Calculated properties

We ran r2SCAN + SOC on MnCo5Ga4 (P4/mmm) and found that its magnetic anisotropy constant is -0.14 MJ/m³ and its magnetic anisotropy energy is -0.017 meV per magnetic atom.
When La2CoIr4As3 (P-4m2) is calculated with r2SCAN + SOC, the magnetic anisotropy constant is 1.23 MJ/m³ and the magnetic anisotropy energy is 1.4 meV per magnetic atom.
We ran r2SCAN + SOC on Nb6VFe (I4/mmm) and found that its magnetic anisotropy constant is 0.21 MJ/m³ and its magnetic anisotropy energy is 0.087 meV per magnetic atom.
We ran r2SCAN + SOC on V3MnFe2 (Cmmm) and found that its magnetic anisotropy constant is 0.070 MJ/m³, its magnetic anisotropy energy is 0.0057 meV per magnetic atom, its magnetic anisotropy field is 0.65 T, its magnetic hardness parameter is 1.09 and its bound on the energy product is 15 kJ/m³.
When Co3Rh (P63/mmc) is calculated with r2SCAN + SOC, the magnetic anisotropy constant is 0.24 MJ/m³, the magnetic anisotropy energy is 0.023 meV per magnetic atom, the magnetic anisotropy field is 0.37 T, the magnetic hardness parameter is 0.34 and the bound on the energy product is 369 kJ/m³.
When Ni2Pd3Cu (P4/mmm) is calculated with r2SCAN + SOC, the magnetic anisotropy constant is 0.37 MJ/m³, the magnetic anisotropy energy is 0.091 meV per magnetic atom, the magnetic anisotropy field is 2.4 T, the magnetic hardness parameter is 1.76 and the bound on the energy product is 30 kJ/m³.
We ran r2SCAN + SOC on Zr2CoNi3Si4 (P-4m2) and found that its magnetic anisotropy constant is -0.043 MJ/m³ and its magnetic anisotropy energy is -0.036 meV per magnetic atom.
When CaMnSe2 (R-3m) is calculated with r2SCAN + SOC, the magnetic anisotropy constant is 0.014 MJ/m³ and the magnetic anisotropy energy is 0.0079 meV per magnetic atom.
We ran r2SCAN + SOC on VPd3Pt2 (Cmmm) and found that its magnetic anisotropy constant is 2.77 MJ/m³ and its magnetic anisotropy energy is 1.5 meV per magnetic atom.
We ran r2SCAN + SOC on ScCoPdSn (F-43m) and found that its magnetic anisotropy constant is 0.028 MJ/m³ and its magnetic anisotropy energy is 0.012 meV per magnetic atom.
We ran r2SCAN + SOC on FePS (Pmn21) and found that its magnetic anisotropy constant is 0.074 MJ/m³ and its magnetic anisotropy energy is 0.019 meV per magnetic atom.
We ran r2SCAN + SOC on MnIrZn2 (I4/mmm) and found that its magnetic anisotropy constant is 2.62 MJ/m³, its magnetic anisotropy energy is 0.90 meV per magnetic atom, its magnetic anisotropy field is 7.3 T, its magnetic hardness parameter is 2.02 and its bound on the energy product is 161 kJ/m³.
We ran r2SCAN + SOC on Zr5MnRu4 (P4/mmm) and found that its magnetic anisotropy constant is -0.081 MJ/m³ and its magnetic anisotropy energy is -0.089 meV per magnetic atom.
We ran r2SCAN + SOC on YCoAs2 (P4/nmm) and found that its magnetic anisotropy constant is -0.19 MJ/m³ and its magnetic anisotropy energy is -0.085 meV per magnetic atom.
When Zr2Cr3Mn (C2/m) is calculated with r2SCAN + SOC, the magnetic anisotropy constant is 0.12 MJ/m³ and the magnetic anisotropy energy is 0.019 meV per magnetic atom.
When CsVP2S7 (C2) is calculated with r2SCAN + SOC, the magnetic anisotropy constant is 0.0072 MJ/m³ and the magnetic anisotropy energy is 0.013 meV per magnetic atom.